{"formula": "Fe2LaGe", "sg": "P63/mmc", "xc": "PET-OMat-S (machine-learned potential)", "wavenumber of the lowest-lying optical phonon at the Brillouin zone centre (negative if imaginary) [1/cm]": 42.31}
{"formula": "GaTi3C", "sg": "Pm-3m", "xc": "PET-OMat-S (machine-learned potential)", "wavenumber of the lowest-lying optical phonon at the Brillouin zone centre (negative if imaginary) [1/cm]": 167.5}
{"formula": "Pd3Ir3ScY5", "sg": "Imm2", "xc": "GGA-PBEsol", "wavenumber of the lowest-lying optical phonon at the Brillouin zone centre (negative if imaginary) [1/cm]": 56.46}
{"formula": "AlPt7", "sg": "Fm-3m", "xc": "GFN1-xTB (tight binding)", "wavenumber of the lowest-lying optical phonon at the Brillouin zone centre (negative if imaginary) [1/cm]": 77.03}
{"formula": "Zn2Cd2SeTe3", "sg": "P-4m2", "xc": "GGA-PBEsol", "wavenumber of the lowest-lying optical phonon at the Brillouin zone centre (negative if imaginary) [1/cm]": 27.45, "E_onset (α = 10 μm⁻¹) [eV]": 2.030, "reflectance at 589 nm [%]": 31.88, "refractive index at 589 nm": 3.501, "589 nm extinction coefficient": 0.548, "refractive index at 193 nm": 1.431}
{"formula": "Sn2SSe", "case": "sheet", "xc": "r2SCAN meta-GGA", "remark": "doubtful: it relaxed to a cell whose proportions differ from the given one's by over 8%", "wavenumber of the lowest-lying optical phonon at the Brillouin zone centre (negative if imaginary) [1/cm]": 61.02}
{"formula": "C4H3BrN2", "sg": "P21/c", "case": "under 4 GPa pressure", "xc": "rVV10", "wavenumber of the lowest-lying optical phonon at the Brillouin zone centre (negative if imaginary) [1/cm]": 33.11}
{"formula": "HfCd4GeO8", "sg": "C2/m", "xc": "SevenNet-l3i5 (machine-learned potential)", "wavenumber of the lowest-lying optical phonon at the Brillouin zone centre (negative if imaginary) [1/cm]": 52.22}
{"formula": "PbGe2Si3N8", "sg": "Pm", "xc": "MACE-MPA-0 (machine-learned potential)", "wavenumber of the lowest-lying optical phonon at the Brillouin zone centre (negative if imaginary) [1/cm]": 52.09}
{"formula": "SnTa4C2Se", "sg": "P-6m2", "xc": "SevenNet-0 (machine-learned potential)", "wavenumber of the lowest-lying optical phonon at the Brillouin zone centre (negative if imaginary) [1/cm]": 35.00}
{"formula": "C4H3N3", "sg": "Pc", "case": "under 1.5 GPa pressure", "xc": "PET-OMat-S+D3(BJ) (machine-learned potential)", "wavenumber of the lowest-lying optical phonon at the Brillouin zone centre (negative if imaginary) [1/cm]": 79.38}
{"formula": "Hf4ZrS9Se", "sg": "P3m1", "xc": "SevenNet-l3i5+D3(BJ) (machine-learned potential)", "wavenumber of the lowest-lying optical phonon at the Brillouin zone centre (negative if imaginary) [1/cm]": 16.18}
{"formula": "Sn2Rh", "sg": "Fm-3m", "xc": "HSE06 hybrid DFT", "wavenumber of the lowest-lying optical phonon at the Brillouin zone centre (negative if imaginary) [1/cm]": 143.1}
{"formula": "Ga4Fe4C", "sg": "I4/mmm", "xc": "MACE-MPA-0 (machine-learned potential)", "wavenumber of the lowest-lying optical phonon at the Brillouin zone centre (negative if imaginary) [1/cm]": -64.86}
{"formula": "In2SeS", "sg": "P-6m2", "xc": "DFT-LDA", "wavenumber of the lowest-lying optical phonon at the Brillouin zone centre (negative if imaginary) [1/cm]": 18.56}
{"formula": "Fe2UP2", "sg": "P4/nmm", "xc": "MACE-MPA-0 (machine-learned potential)", "wavenumber of the lowest-lying optical phonon at the Brillouin zone centre (negative if imaginary) [1/cm]": 62.00}